HgGeN₂ (P6̄m2), lattice parameters set to HgSiN₂ values by LAK -> mean Fermi velocity 3.831 10⁵ m/s
ZrN (P63/mmc), -1.5% biaxial strain in the (0001) plane, other dimensions held by WC (remark: doubtful) -> mean Fermi velocity 4.748 10⁵ m/s
TiCoIrAl (Pmmm), +2% biaxial strain in the (010) plane by DFT (PBEsol) -> mean Fermi velocity 3.967 10⁵ m/s
PdPtSeTe (Pmm2) by DFT-LDA -> mean Fermi velocity 3.899 10⁵ m/s